First-principles data

orthorhombic AlBe3LiS5 (#33)
functional: r2SCAN, of the electrons alone
refractive index: 2.151
birefringence: 0.020

orthorhombic Pb3Ba4O10 (#64)
functional: r2SCAN, of the electrons alone, at long wavelengths
refractive index: 2.417
birefringence: 0.056

triclinic TlC4N3 (#2)
functional: r2SCAN, of the electrons alone, at long wavelengths
refractive index: 1.738
birefringence: 0.331

monoclinic ScYK2O4 (#10)
functional: r2SCAN, of the electrons alone, at long wavelengths
refractive index: 1.866
birefringence: 0.154

tetragonal ReOsRbO8 (#82)
functional: r2SCAN, of the electrons alone, at long wavelengths
refractive index: 1.533
birefringence: 0.052

tetragonal Ag2SrBr4 (#139)
functional: r2SCAN, of the electrons alone
refractive index: 2.016
birefringence: 0.016

orthorhombic TaTiInO6 (#33)
functional: r2SCAN, of the electrons alone, at long wavelengths
refractive index: 2.236
birefringence: 0.098

tetragonal LaTl2ICl4 (#123)
functional: PBEsol, of the electrons alone
refractive index: 2.245
birefringence: 0.020

triclinic Zr3Y2O9 (#2)
functional: r2SCAN, of the electrons alone, at long wavelengths
refractive index: 2.123
birefringence: 0.042

stannite-type GaZn2CuS4
functional: r2SCAN, of the electrons alone
refractive index: 2.509
birefringence: 0.027

monoclinic AlLi3GeO5 (#15)
functional: r2SCAN, of the electrons alone, at long wavelengths
refractive index: 1.834
birefringence: 0.045

CsNbMoO6 (Ima2)
functional: r2SCAN, of the electrons alone, at long wavelengths
refractive index: 2.232
birefringence: 0.177

Na2SO4-V
functional: r2SCAN, of the electrons alone, at long wavelengths
refractive index: 1.480
birefringence: 0.015
lab value: refractive index 1.477 (thenardite, at 589 nm), size of the birefringence 0.013 (thenardite)

rhombohedral Pd2KS3 (#166)
functional: r2SCAN, of the electrons alone
refractive index: 2.933

K2NiF4-type ZrSr2O4
functional: r2SCAN, of the electrons alone, at long wavelengths
refractive index: 1.970
birefringence: 0.025

triclinic K2Na3C2N7 (#1)
functional: r2SCAN, of the electrons alone, at long wavelengths
refractive index: 1.628
birefringence: 0.157